Crystal  System  Method  Remark  Theoretical mean energy of the lowest majority-spin impurity band in the gap above the valence band edge [eV]  Theoretical lower edge of the lowest majority-spin in-gap impurity band relative to the VBM [eV]  Theoretical lowest majority-spin in-gap IB top above the VBM [eV]  Occupancy of the lowest majority-spin impurity band in the band gap [%]  Share on Mo of the lowest majority-spin impurity band in the gap [%]  Mo neighbor projection of the lowest majority-spin in-gap impurity band [%]
ZnO (P63mc) at a doping level of 2.6×10²¹ cm⁻³ (6.25% substitution of Zn by Mo)  periodic array of neutral dopants, at the undoped r2SCAN lattice, site symmetry m, no spin-orbit coupling  HSE06 on r2SCAN geometries  not checked against measurements; another form is close in energy, and other methods may prefer it  1.33  1.20  1.47  100  74  17